{"formula": "cubic perovskite SrZrO3", "xc": "PBEsol0", "computed band gap [eV]": 5.53}
{"formula": "Hg5SeTe4", "sg": "Cm", "case": "(001) plane strained biaxially by -0.5%", "xc": "RPBE", "volume [Å³/atom]": 36.8}
{"formula": "HfSSe", "sg": "C2/m", "xc": "PBE+D3(BJ)", "lattice constant a [Å]": 13.41, "lattice constant b [Å]": 3.662, "lattice constant c [Å]": 6.334, "density [g/cm³]": 6.954, "mean distance to the nearest neighbour [Å]": 2.577, "β of the conventional cell [°]": 117.3}
{"formula": "CsAg2In2As3", "sg": "P-4m2", "case": "(001) plane strained biaxially by +1.5%", "xc": "GGA-PBEsol", "lattice constant a [Å]": 4.480, "lattice constant c [Å]": 10.54, "density [g/cm³]": 6.305, "mean distance to the nearest neighbour [Å]": 2.796, "shortest distance from In to its first shell of neighbours [Å]": 2.743, "longest distance from In to its first shell of neighbours [Å]": 3.182}